Task: estimate the r2SCAN+rVV10 result for TiSeS (space group R3m).
Answer: vacuum level difference between the two sides of the monolayer 0.02 eV, layer height h from lowest to highest nucleus 2.92 Å, layer strain upon isolation from the bulk 0.0 %, bulk layer spacing d 6.12 Å and distance of closest approach between atoms of different layers 3.77 Å

Task: estimate the r2SCAN+rVV10 result for W2TeSe3 (space group Pm).
Answer: vacuum level difference between the two sides of the monolayer 0.41 eV, layer height h from lowest to highest nucleus 3.74 Å, layer strain upon isolation from the bulk -0.2 %, bulk layer spacing d 6.78 Å and distance of closest approach between atoms of different layers 3.63 Å

Q: What does r2SCAN+rVV10 give for MnInGaS4 (space group R3m)?
A: The vacuum level difference between the two sides of the monolayer is 2.32 eV, the layer height h from lowest to highest nucleus is 9.17 Å, the bulk layer spacing d is 12.07 Å and the distance of closest approach between atoms of different layers is 3.60 Å.